Computed values

mBEEF predicts that TaGe2 (space group I4/mmm) has a heat of formation of -0.2 eV per atom.
revTPSS gives intermetallic ScInCdAl (space group Pmmm) (remark: doubtful: it includes the strain energy of another functional's geometry) a heat of formation of -0.3 eV per atom.
DFT (PBEsol) gives ZnLa2SiO6 (space group R-3) a heat of formation of -2.9 eV per atom.
DFT-LDA predicts that Ti4C2GeAl (space group P-6m2) (remark: doubtful: it includes the strain energy of another functional's geometry) has a heat of formation of -0.8 eV per atom.
DFT (PBEsol) gives TaZr2CN2 (space group I4mm) a heat of formation of -1.4 eV per atom.
HSE06 hybrid DFT gives Sc2TaTi3Fe6 (space group I4mm) a heat of formation of 0.1 eV per atom.
DFT (PBEsol) predicts that Ti2TaGeSi5 (space group C2) has a heat of formation of -0.6 eV per atom.
optB88-vdW predicts that Sn4SSe2Te (space group C2/m) has a heat of formation of -0.4 eV per atom.
r2SCAN meta-GGA predicts that intermetallic Nb6PdAu (space group Pm-3) has a heat of formation of -0.2 eV per atom.
r2SCAN meta-GGA predicts that Sc2AsTe (space group R-3m) has a heat of formation of -1.5 eV per atom.
MS1 predicts that Mn2GaC MAX phase (space group P63/mmc) has a heat of formation of -0.2 eV per atom.
DFT-LDA gives AgScSnS4 (silver scandium tin sulfide) (space group Imma) (remark: doubtful: it includes the strain energy of another functional's geometry) a heat of formation of -1.0 eV per atom.
SG4 predicts that intermetallic TaMoRuPt (space group Ama2) has a heat of formation of -0.2 eV per atom.
r2SCAN meta-GGA predicts that La2Ni3Ge (lanthanum nickel germanide) (space group R-3m) has a heat of formation of -0.4 eV per atom.
PET-OMat-S (machine-learned potential) predicts that MgTlSbCl6 (space group P312) has a heat of formation of -1.4 eV per atom.
TM gives MAX-phase Hf2AlC a heat of formation of -0.8 eV per atom.